Formula, Symmetry, Theory, Remark, ω_max(Γ) [cm^-1]
Ca2Ru2O7, P2_1, r²SCAN, without LO-TO splitting, 820
fluorite-type radium difluoride, -, PBE0, without LO-TO splitting, 224
GeNb2O6, Cc, r2SCANh, without LO-TO splitting, 930
GaSiAs, P212121, r2SCANh, without LO-TO splitting, 402